DFT results

Calculations on a Zn atom (bonded to 4 O; 3.57 Å from the defect) at an O vacancy (charge 0; the missing O was bonded to 2 In and 1 Zn; nearest metals Zn at 1.6 Å, In at 1.9 Å, In at 1.9 Å, Ga at 3.3 Å and Zn at 3.6 Å) in InGaZnO<sub>4</sub> quenched into the amorphous state at 3 K ps⁻¹ with LAK on r2SCAN geometries (remark: such values missed their lab check; a learned potential made the glass) yield a ⁶⁷Zn NQCC (C_Q) of -23.9 MHz.